Within HSE06 on r2SCAN geometries, an O atom (bonded to 2 In and 1 Ga; 2.68 Å from the defect) at an O vacancy (charge 0; the missing O was bonded to 1 Ga and 3 Zn; nearest metals Ga at 1.6 Å, Zn at 1.7 Å, Zn at 2.5 Å, Zn at 2.6 Å and Zn at 3.7 Å) in amorphous InGaZnO4 of low density (5.24 g/cm³) (remark: such values missed their lab check; a learned potential made the glass) is found to have a quadrupole coupling C_Q of ¹⁷O of 6.29 MHz.